{"compound": "Ca3SbBO3", "space_group": "P63/mmc", "method": "r2SCANh", "V/N [Å3/atom]": 18}